Simulation summary

Q: What does PBEsol give for CaMnIrGe2 in I-4m2?
A: The magnetic moment is 0.51 μB per atom.

Task: estimate the MACE-MPA-0 (machine-learned potential) result for Co2Cu4AgTi in Pmm2.
Answer: lowest optical phonon at the zone centre (negative if imaginary) 68.51 cm⁻¹

Task: estimate the TM result for Cu2HgSiSeTe3 in Cm (remark: doubtful: it includes the strain energy of another functional's geometry).
Answer: formation energy -0.06 eV per atom

Task: estimate the HSE06 result for SrCuSb2 in P4/nmm (remark: doubtful: it includes the strain energy of another functional's geometry).
Answer: formation energy -0.57 eV per atom

Task: estimate the PBEsol result for NaSbV4O12 in P-1.
Answer: lattice constant a 5.377 Å, lattice constant b 7.158 Å, lattice constant c 7.206 Å, density 3.519 g/cm³, mean distance to the nearest neighbour 1.771 Å and shortest distance from Sb to its first shell of neighbours 2.211 Å

Task: estimate the PBEsol result for Ti3VN2 in Imma.
Answer: lattice constant a 5.928 Å, lattice constant b 6.941 Å, lattice constant c 6.756 Å, density 5.318 g/cm³ and mean distance to the nearest neighbour 2.015 Å

Task: estimate the PET-OMat-S (machine-learned potential) result for Cr4BC in P4/mbm.
Answer: formation energy -0.21 eV per atom

Task: estimate the PET-MAD-S 1.6+D3(BJ) (machine-learned potential) result for BiS2 in C2/m.
Answer: formation energy -0.45 eV per atom

Task: estimate the r2SCAN+D3(BJ) result for AsCl5 in P21/c.
Answer: mean distance from the As site to its 6 nearest neighbours 2.398 Å

Q: What does r2SCAN give for Sr2RhNiSi2 in P-4m2?
A: The density is 4.539 g/cm³, the mean distance to the nearest neighbour is 2.628 Å, the lattice constant a is 3.980 Å, the lattice constant c is 9.079 Å and the mean distance from the Ni site to its 4 nearest neighbours is 2.339 Å.

Q: What does HSE06 give for ordered Mg0.5Hg0.25Cd0.25Se in P3m1?
A: The computed smallest direct gap is 1.530 eV, the shear modulus (Hill average) is 16.46 GPa, the Young's modulus (Hill average) is 44.47 GPa, the elastic constant C11 is 73.57 GPa, the elastic constant C12 is 41.79 GPa and the elastic constant C13 is 34.13 GPa.

Task: estimate the HSE06 result for RuAgF6 in P-31c (at 10 GPa).
Answer: largest spin moment on one atom 1.824 μB

Q: What does r2SCAN+D3(BJ) give for MgAu2F12 in P-4m2 (under 1.5 GPa pressure)?
A: The volume is 14.3 Å³ per atom.

Q: What does r2SCAN give for TaNb6 in I4/mmm ((001) plane strained biaxially by +0.8%)?
A: The lattice constant a is 3.329 Å, the lattice constant c is 22.92 Å, the density is 9.654 g/cm³, the mean distance to the nearest neighbour is 2.865 Å, the shortest distance from Ta to its first shell of neighbours is 2.871 Å and the longest distance from Ta to its first shell of neighbours is 2.871 Å.

Q: What does HLE17 give for MnHgCl2 in C2/m?
A: The largest spin moment on one atom is 4.595 μB.

Q: What does PBEsol give for Cu2ZnGaTe4 in Aem2?
A: The bulk modulus is 57 GPa.